First-principles data

According to r2SCAN+rVV10//rev-vdW-DF2, the reaction Ru(EtCp)* + H* → Ru* + EtCpH* on Ru(10-11) (EtCpH: 1-ethylcyclopentadiene) (remark: the same calculation in rev-vdW-DF2 missed its lab check; the saddle is only one stage's, and another may be higher; DFT didn't follow the whole path) has an activation barrier from the separately adsorbed reactants of 2.40 eV.

At the optB88-vdW//rev-vdW-DF2 level, the reaction Rh(CH2CHCHCH2)(Cp)* + O* → Rh(CH2CHCCH2)(Cp)* + OH* on Rh(211) (remark: the same calculation in rev-vdW-DF2 missed its lab check) shows an activation barrier from the separately adsorbed reactants of 1.33 eV.

According to rev-vdW-DF2, the reaction CCHCHCO* + O* → CCCHCO* + OH* on Mo(110) (remark: this method missed its lab check) has an activation barrier from the separately adsorbed reactants of 2.04 eV.

At the rev-vdW-DF2 level, *TiF4 + *AlH2 → *AlH2F + *TiF3 on Al-terminated Al3Ti(110) (remark: this method missed its lab check; the saddle has no imaginary mode on a rigid slab) shows an activation barrier from the separately adsorbed reactants of 0.55 eV.